Task: estimate the HSE result for Ga on As's site near the interface of Al2O3 on In0.5Ga0.5As(110) (5.1 Å into the In0.5Ga0.5As from interface 1, the upper (110) face of In0.5Ga0.5As against Al2O3, at a site bonded to 2 Ga + 2 In) (remark: one site in one model; one charge is only metastable; this method missed its lab check; includes rebonding).
Answer: E$_T$,vert(+2→+1) − E$_V$(In$_{0.5}$Ga$_{0.5}$As) 0.06 eV, reorganisation energy released in charge state +1 after vertical charge transition from +2 0.33 eV and ΔQ = (Σ m$_i$ ΔR_i²)^½ between charge states +2 and +1 4.5 amu^½ Å

Q: What does HSE give for In on the P sublattice near the interface of an In$_{0.5}$Ga$_{0.5}$As film pseudomorphic to InP(001) (8.1 Å into the InP from interface 1, site bonded to 4 In) (remark: one site in one model; one charge is only metastable; this method missed its lab check)?
A: The E$_T$,vert(-1→-2) − E$_V$(In$_{0.5}$Ga$_{0.5}$As) is 1.11 eV, the reorganisation energy released in charge state -2 after vertical charge transition from -1 is 0.23 eV, the E$_T$,vert(-2→-1) − E$_V$(In$_{0.5}$Ga$_{0.5}$As) is 0.66 eV, the reorganisation energy released in charge state -1 after vertical charge transition from -2 is 0.22 eV and the ΔQ = (Σ m$_i$ ΔR_i²)^½ between charge states -1 and -2 is 3.1 amu^½ Å.